First-principles data

Crystal; Symmetry; Functional; Mean atomic volume [Å³ per atom]
TiKOSe; Pmm2, No. 25; LDA; 22.3
lithium cobalt zinc oxide (Li₃Co₂ZnO₆); C2/m, No. 12; PBEsol; 8.3